Calculated properties

We ran scalar-relativistic CCSD(T) on an isolated neutral P–Co atom pair (zero of energy at infinitely separated atoms, lowest electronic state obtained) (remark: not checked against measurements) and found that its energy relative to the separated atoms at R = 2 Å is -1.673 eV.

When an isolated neutral Si–Cs atom pair (zero of energy at infinitely separated atoms, lowest electronic state obtained) is calculated with scalar-relativistic PBE0 (remark: not checked against measurements), the energy relative to the separated atoms at R = 2 Å is 3.336 eV, the energy relative to the separated atoms at R = 2.2 Å is 1.183 eV, the energy relative to the separated atoms at R = 2.4 Å is 0.139 eV, the energy relative to the separated atoms at R = 2.6 Å is -0.857 eV and the energy relative to the separated atoms at R = 2.8 Å is -1.432 eV.

When an isolated neutral In–Ba atom pair (zero of energy at infinitely separated atoms, lowest electronic state obtained) is calculated with scalar-relativistic CCSD(T) (remark: not checked against measurements), the energy relative to the separated atoms at R = 1.6 Å is 32.77 eV, the energy relative to the separated atoms at R = 1.8 Å is 16.83 eV, the energy relative to the separated atoms at R = 2 Å is 8.693 eV, the energy relative to the separated atoms at R = 2.2 Å is 4.475 eV, the energy relative to the separated atoms at R = 2.4 Å is 2.126 eV and the energy relative to the separated atoms at R = 2.6 Å is 0.789 eV.

We ran scalar-relativistic LDA on an isolated neutral N–Cr atom pair (zero of energy at infinitely separated atoms, lowest electronic state obtained) (remark: not checked against measurements) and found that its energy relative to the separated atoms at R = 0.8 Å is 54.58 eV, its energy relative to the separated atoms at R = 0.9 Å is 27.66 eV, its energy relative to the separated atoms at R = 1 Å is 12.74 eV, its energy relative to the separated atoms at R = 1.1 Å is 4.069 eV, its energy relative to the separated atoms at R = 1.2 Å is -1.036 eV and its energy relative to the separated atoms at R = 1.3 Å is -3.886 eV.

When an isolated pair of neutral Ne and Al atoms (lowest electronic state found, relative to the separate atoms) is calculated with scalar-relativistic LDA (remark: not checked against measurements), the energy relative to the separated atoms at R = 0.4 Å is 629.3 eV, the energy relative to the separated atoms at R = 0.45 Å is 462.0 eV, the energy relative to the separated atoms at R = 0.5 Å is 350.7 eV, the energy relative to the separated atoms at R = 0.6 Å is 222.7 eV, the energy relative to the separated atoms at R = 0.7 Å is 146.1 eV and the energy relative to the separated atoms at R = 0.8 Å is 86.51 eV.

When an isolated pair of neutral Kr and Ru atoms (lowest electronic state found, relative to the separate atoms) is calculated with scalar-relativistic CCSD(T) (remark: not checked against measurements), the energy relative to the separated atoms at R = 1 Å is 190.2 eV, the energy relative to the separated atoms at R = 1.1 Å is 121.1 eV, the energy relative to the separated atoms at R = 1.2 Å is 77.66 eV, the energy relative to the separated atoms at R = 1.3 Å is 50.56 eV, the energy relative to the separated atoms at R = 1.4 Å is 33.28 eV and the energy relative to the separated atoms at R = 1.5 Å is 22.07 eV.

When an isolated neutral Al–V atom pair (zero of energy at infinitely separated atoms, lowest electronic state obtained) is calculated with scalar-relativistic r2SCAN (remark: not checked against measurements; r2SCAN's free V atom has a configuration that isn't the lowest in CCSD(T)), the energy relative to the separated atoms at R = 1.4 Å is 11.60 eV, the energy relative to the separated atoms at R = 1.5 Å is 7.642 eV, the energy relative to the separated atoms at R = 1.6 Å is 5.001 eV, the energy relative to the separated atoms at R = 1.8 Å is 1.417 eV, the energy relative to the separated atoms at R = 2 Å is -0.516 eV and the energy relative to the separated atoms at R = 2.2 Å is -1.419 eV.

We ran scalar-relativistic CCSD(T) on an isolated neutral O–Cl atom pair (zero of energy at infinitely separated atoms, lowest electronic state obtained) (remark: not checked against measurements) and found that its energy relative to the separated atoms at R = 0.35 Å is 908.0 eV, its energy relative to the separated atoms at R = 0.4 Å is 651.7 eV, its energy relative to the separated atoms at R = 0.45 Å is 485.4 eV, its energy relative to the separated atoms at R = 0.5 Å is 372.8 eV, its energy relative to the separated atoms at R = 0.6 Å is 225.2 eV and its energy relative to the separated atoms at R = 0.7 Å is 126.6 eV.

When an isolated pair of neutral W and Re atoms (lowest electronic state found, relative to the separate atoms) is calculated with scalar-relativistic ωB97M-V (remark: not checked against measurements; lacks spin-orbit coupling, which matters here), the energy relative to the separated atoms at R = 1.1 Å is 160.2 eV, the energy relative to the separated atoms at R = 1.2 Å is 94.68 eV, the energy relative to the separated atoms at R = 1.3 Å is 54.80 eV, the energy relative to the separated atoms at R = 1.4 Å is 30.47 eV, the energy relative to the separated atoms at R = 1.5 Å is 15.81 eV and the energy relative to the separated atoms at R = 1.6 Å is 7.178 eV.

We ran scalar-relativistic MP2 on an isolated neutral Ca–Sb atom pair (zero of energy at infinitely separated atoms, lowest electronic state obtained) (remark: not checked against measurements) and found that its energy relative to the separated atoms at R = 1.2 Å is 81.44 eV, its energy relative to the separated atoms at R = 1.3 Å is 55.78 eV, its energy relative to the separated atoms at R = 1.4 Å is 38.10 eV, its energy relative to the separated atoms at R = 1.5 Å is 26.21 eV, its energy relative to the separated atoms at R = 1.6 Å is 18.20 eV and its energy relative to the separated atoms at R = 1.8 Å is 8.910 eV.

When an isolated neutral He–Ir atom pair (zero of energy at infinitely separated atoms, lowest electronic state obtained) is calculated with scalar-relativistic MP2 (remark: not checked against measurements; lacks spin-orbit coupling, which matters here), the energy relative to the separated atoms at R = 1.2 Å is 5.135 eV, the energy relative to the separated atoms at R = 1.3 Å is 3.026 eV, the energy relative to the separated atoms at R = 1.4 Å is 2.024 eV, the energy relative to the separated atoms at R = 1.6 Å is 1.315 eV, the energy relative to the separated atoms at R = 1.8 Å is 0.768 eV and the energy relative to the separated atoms at R = 2 Å is 0.504 eV.

We ran scalar-relativistic Hartree-Fock on an isolated pair of neutral Hg and Bi atoms (lowest electronic state found, relative to the separate atoms) (remark: not checked against measurements; lacks spin-orbit coupling, which matters here) and found that its energy relative to the separated atoms at R = 2 Å is 7.973 eV, its energy relative to the separated atoms at R = 2.2 Å is 3.979 eV, its energy relative to the separated atoms at R = 2.4 Å is 1.993 eV, its energy relative to the separated atoms at R = 2.6 Å is 1.062 eV, its energy relative to the separated atoms at R = 2.8 Å is 0.621 eV and its energy relative to the separated atoms at R = 3 Å is 0.398 eV.